Calculations on the Sn–Ta complex (SnHf–TaHf) in monoclinic hafnia (space group P2₁/c, no. 14) (net spin 1 μB at charge 0 and 0 μB at charge -1) with r2SCAN (remark: one charge is never the lowest (negative U); this method missed its lab check) yield a charge-state transition level (−/0) referenced to the VBM of 3.39 eV and a charge-state transition level (−/0) under the CBM of 1.20 eV.
With DD-r2SCAN, we obtain for As on Si's site next to vanadium (V, which isn't a vacancy) on Si's site in 4H-SiC (space group P63mc) (on the hexagonal site of Si and the quasi-cubic site of Si, net spin 1 μB at charge +1 and 2 μB at charge 0) a charge-state transition level (0/+) referenced to the VBM of 1.61 eV and a charge-state transition level (0/+) under the CBM of 1.90 eV.